Simulation summary

ScAg3Cl6 in R-3 was studied in r2SCAN, where its mean Ag Bader volume equals 20.4 Å³, its mean Sc Bader volume equals 9.7 Å³ and its mean Cl Bader volume equals 27.6 Å³.
Within r2SCAN, Ta2SrO6 in P-31m is found to have a mean Sr Bader volume of 17.8 Å³, a mean Ta Bader volume of 9.0 Å³ and a mean O Bader volume of 15.7 Å³.
Within r2SCAN+U, Fr3UCl6 in P21/c is found to have a mean Fr Bader volume of 45.5 Å³, a mean U Bader volume of 21.8 Å³ and a mean Cl Bader volume of 38.3 Å³.
Within r2SCAN, LuI3O9 in P21/c is found to have a mean Lu Bader volume of 11.8 Å³, a mean I Bader volume of 16.5 Å³ and a mean O Bader volume of 15.1 Å³.
Within r2SCAN+rVV10, BiTlSe2 in R-3m is found to have a mean Tl Bader volume of 30.3 Å³, a mean Bi Bader volume of 24.1 Å³ and a mean Se Bader volume of 31.8 Å³.
Tc3Nb2Ta in P4/mmm was studied in r2SCAN, where its mean Ta Bader volume equals 13.8 Å³, its mean Nb Bader volume equals 13.5 Å³ and its mean Tc Bader volume equals 18.4 Å³.
SnMg2Rb3Cl9 in P-3m1 was studied in r2SCAN+rVV10, where its mean Rb Bader volume equals 29.2 Å³, its mean Mg Bader volume equals 5.5 Å³, its mean Sn Bader volume equals 20.2 Å³ and its mean Cl Bader volume equals 32.3 Å³.
Within r2SCAN, GaNaSiO4 in P63 is found to have a mean Na Bader volume of 9.0 Å³, a mean Ga Bader volume of 8.7 Å³, a mean Si Bader volume of 2.8 Å³ and a mean O Bader volume of 17.5 Å³.
La3Co3Zn in Cmcm was studied in r2SCAN, where its mean La Bader volume equals 24.6 Å³, its mean Co Bader volume equals 19.3 Å³ and its mean Zn Bader volume equals 19.6 Å³.
Rh2AuIn4 in R-3m was studied in r2SCAN, where its mean Rh Bader volume equals 21.2 Å³, its mean Au Bader volume equals 25.5 Å³ and its mean In Bader volume equals 19.8 Å³.
Rb6Br5 in C2/m was studied in r2SCAN+rVV10, where its mean Rb Bader volume equals 33.3 Å³ and its mean Br Bader volume equals 50.5 Å³.
Within r2SCAN+rVV10, SnHgAg2Te2S2 in C2 is found to have a mean Ag Bader volume of 23.1 Å³, a mean Hg Bader volume of 27.4 Å³, a mean Sn Bader volume of 22.5 Å³, a mean Te Bader volume of 37.8 Å³ and a mean S Bader volume of 27.0 Å³.
CrMnY2O6 in P21/c was studied in r2SCAN+U, where its mean Y Bader volume equals 12.0 Å³, its mean Mn Bader volume equals 7.5 Å³, its mean Cr Bader volume equals 7.6 Å³ and its mean O Bader volume equals 12.1 Å³.
Within r2SCAN, TiCaSrO4 in I4mm is found to have a mean Sr Bader volume of 15.9 Å³, a mean Ca Bader volume of 12.5 Å³, a mean Ti Bader volume of 6.5 Å³ and a mean O Bader volume of 14.0 Å³.
Within r2SCAN, W2Hg2O7 in P2/c is found to have a mean Hg Bader volume of 24.9 Å³, a mean W Bader volume of 9.1 Å³ and a mean O Bader volume of 14.1 Å³.
Within r2SCAN+rVV10, MnZnBaTe3 in Cmcm is found to have a mean Ba Bader volume of 28.2 Å³, a mean Zn Bader volume of 15.2 Å³, a mean Mn Bader volume of 14.5 Å³ and a mean Te Bader volume of 40.6 Å³.